Simulation summary

Task: estimate the r²SCAN + transition-state theory with a kT/h prefactor result for model 2 of the a-SiO2/a-InGaZnO4 interface with a nearby oxygen vacancy (0.5 Å into the amorphous SiO2 from interface 2, total charge +2, reaction: H in the O vacancy + H on a nearby anion → the vacancy + H2) (remark: one path at one site in one model; not checked against measurements).
Answer: log10 of the zero-point-corrected reverse rate per second (at 125 °C) 4.0 and log10 of the zero-point-corrected reverse rate per second (at 400 °C) 7.9

Q: What does r²SCAN + transition-state theory with a kT/h prefactor give for a regular O atom near the interface of amorphous Al2O3 on amorphous InGaZnO4 (0.2 Å into the amorphous InGaZnO4 from interface 1, total charge +1, reaction: O-H → H on another O, sought towards the channel's middle) (remark: one path at one site in one model; not checked against measurements)?
A: The log10 of the zero-point-corrected reverse rate per second (at 125 °C) is 10.7 and the log10 of the zero-point-corrected reverse rate per second (at 400 °C) is 11.8.

Task: estimate the r²SCAN + transition-state theory with a kT/h prefactor result for an undercoordinated C atom substituting for Si in the topmost layer and bonded only to three C near the boundary between SiO2 and the polar faces of 4H-SiC (model 4) (0.9 Å into the 4H-SiC from interface 1, the Si face, (0001), of 4H-SiC against SiO2, total charge +1, reaction: C-H + H on an anion → bare C + H2) (remark: one path at one site in one model; the same calculation in HSE06 missed its lab check).
Answer: log10 of the zero-point-corrected reverse rate per second (at 125 °C) 0.5 and log10 of the zero-point-corrected reverse rate per second (at 400 °C) 5.8

Task: estimate the r²SCAN + transition-state theory with a kT/h prefactor result for near-interface oxygen vacancy in a-HfO2/a-SiO2 (1.5 Å into the amorphous SiO2 from interface 1, total charge +2, reaction: H in the O vacancy + H on a nearby anion → the vacancy + H2) (remark: one path at one site in one model; more than one step, with one saddle converged; not checked against measurements).
Answer: log10 of the zero-point-corrected reverse rate per second (at 125 °C) -5.2 and log10 of the zero-point-corrected reverse rate per second (at 400 °C) 2.4

Q: What does RPBE + transition-state theory with a kT/h prefactor give for a near-interface Si dangling bond with two Si and one O back-bonds at SiO2 on Si-strained Si0.75Ge0.25(001) (0.7 Å into the Si0.75Ge0.25 from interface 2, total charge 0, reaction: Si• + H2O → Si-OH + H) (remark: one path at one site in one model; the released atom ends up bonded, not free; not checked against measurements)?
A: The log10 of the zero-point-corrected reverse rate per second (at 125 °C) is -1.5 and the log10 of the zero-point-corrected reverse rate per second (at 400 °C) is 4.6.

Task: estimate the HISS + transition-state theory with a kT/h prefactor result for intact Zn–O bond near the amorphous HfO2/amorphous InGaZn4O7 interface (0.2 Å into the amorphous HfO2 from interface 1, total charge 0, reaction: Zn-O + H2 → Zn-H + H-O) (remark: one path at one site in one model; an end point may not be fully relaxed; not checked against measurements).
Answer: log10 of the zero-point-corrected reverse rate per second (at 125 °C) 0.8 and log10 of the zero-point-corrected reverse rate per second (at 400 °C) 6.0

Task: estimate the HSE06 + transition-state theory with a kT/h prefactor result for an N vacancy near the Si3N4/polar-GaN interfaces (6.0 Å into the GaN from interface 2, the N face, (000-1), of GaN against Si3N4, total charge +2, reaction: H in the N vacancy → the vacancy + H on a nearby anion) (remark: one path at one site in one model; the products have a lower arrangement; not checked against measurements).
Answer: log10 of the zero-point-corrected reverse rate per second (at 125 °C) -1.1 and log10 of the zero-point-corrected reverse rate per second (at 400 °C) 4.9

Task: estimate the r²SCAN + transition-state theory with a kT/h prefactor result for a regular O atom near the interface of amorphous HfO2 on amorphous In3GaZn2O8 (0.5 Å into the amorphous In3GaZn2O8 from interface 1, total charge +1, reaction: O-H → H on another O, sought towards the channel's middle) (remark: one path at one site in one model; not checked against measurements).
Answer: log10 of the zero-point-corrected reverse rate per second (at 125 °C) 7.0 and log10 of the zero-point-corrected reverse rate per second (at 400 °C) 9.7

Task: estimate the r²SCAN + transition-state theory with a kT/h prefactor result for an AsGaIn≡As• centre near the interface of Al2O3 on As-terminated In0.5Ga0.5As(001) (1.3 Å into the In0.5Ga0.5As from interface 1, the upper As-terminated (001) face of In0.5Ga0.5As against Al2O3, total charge +1, reaction: As-H + H on an anion → bare As + H2) (remark: one path at one site in one model; a lower spin state wasn't relaxed; not checked against measurements).
Answer: log10 of the zero-point-corrected reverse rate per second (at 125 °C) -2.3 and log10 of the zero-point-corrected reverse rate per second (at 400 °C) 4.1

Task: estimate the HISS + transition-state theory with a kT/h prefactor result for near-interface oxygen vacancy in a-HfO2/a-InGaZnO4 (0.0 Å into the amorphous HfO2 from interface 1, total charge +2, reaction: H in the O vacancy + H on a nearby anion → the vacancy + H2) (remark: one path at one site in one model; may include a change elsewhere in the stack; the products have a lower arrangement; not checked against measurements).
Answer: log10 of the zero-point-corrected reverse rate per second (at 125 °C) 4.2 and log10 of the zero-point-corrected reverse rate per second (at 400 °C) 8.0

Task: estimate the r²SCAN + transition-state theory with a kT/h prefactor result for non-defect O atom near the interface of a-InGa3Zn2O8 with an a-Al2O3 overlayer (5.2 Å into the amorphous Al2O3 from interface 1, total charge +1, reaction: O-H → H on another O, sought towards the channel's middle) (remark: one path at one site in one model; not checked against measurements).
Answer: log10 of the zero-point-corrected reverse rate per second (at 125 °C) 0.9 and log10 of the zero-point-corrected reverse rate per second (at 400 °C) 6.0

Q: What does HISS + transition-state theory with a kT/h prefactor give for nitrogen vacancy near the Al2O3/GaN(0001) interface (4.1 Å into the GaN from interface 1, the Ga face, (0001), of GaN against Al2O3, total charge +2, reaction: H in the N vacancy → the vacancy + H on a nearby anion) (remark: one path at one site in one model; the products have a lower arrangement; not checked against measurements)?
A: The log10 of the zero-point-corrected reverse rate per second (at 125 °C) is 0.7 and the log10 of the zero-point-corrected reverse rate per second (at 400 °C) is 5.9.

Q: What does HSE06 + transition-state theory with a kT/h prefactor give for missing O atom near the interface of a SiO2 film on Si(001) (0.0 Å into the Si from interface 1, total charge 0, reaction: Si-Si + H2 → Si-H + H-Si) (remark: one path at one site in one model; the products have a lower arrangement; not checked against measurements)?
A: The log10 of the zero-point-corrected reverse rate per second (at 125 °C) is -6.0 and the log10 of the zero-point-corrected reverse rate per second (at 400 °C) is 1.9.

Q: What does RPBE + transition-state theory with a kT/h prefactor give for a Ga dangling bond (two As and one O neighbours) near the interface of Al2O3 on Ga-terminated GaAs(001) (0.5 Å into the GaAs from interface 2, the lower cation-terminated (001) face of GaAs against Al2O3, total charge 0, reaction: Ga• + H2O → Ga-OH + H) (remark: one path at one site in one model; the released atom ends up bonded, not free; the products have a lower arrangement; not checked against measurements)?
A: The log10 of the zero-point-corrected reverse rate per second (at 125 °C) is 10.0 and the log10 of the zero-point-corrected reverse rate per second (at 400 °C) is 11.4.

Q: What does RPBE + transition-state theory with a kT/h prefactor give for a threefold-coordinated Si atom bonded to two Ge and one Si close to the interface between a HfO2/SiO2 bilayer and Si0.75Ge0.25(001) epitaxially strained to Si (0.6 Å into the Si0.75Ge0.25 from interface 4, the lower (001) face of Si0.75Ge0.25 against SiO2, total charge 0, reaction: Si-H → bare Si + H on a nearby anion) (remark: one path at one site in one model; the products have a lower arrangement; the same calculation in HSE06 missed its lab check)?
A: The log10 of the zero-point-corrected reverse rate per second (at 125 °C) is 8.6 and the log10 of the zero-point-corrected reverse rate per second (at 400 °C) is 10.6.

Task: estimate the HSE06 + transition-state theory with a kT/h prefactor result for nitrogen vacancy near the Al2O3/Al0.25Ga0.75N(0001) interface (6.1 Å into the Al0.25Ga0.75N from interface 2, the N face, (000-1), of Al0.25Ga0.75N against Al2O3, total charge +2, reaction: H in the N vacancy → the vacancy + H on a nearby anion) (remark: one path at one site in one model; the products have a lower arrangement; not checked against measurements).
Answer: log10 of the zero-point-corrected reverse rate per second (at 125 °C) 4.3 and log10 of the zero-point-corrected reverse rate per second (at 400 °C) 8.1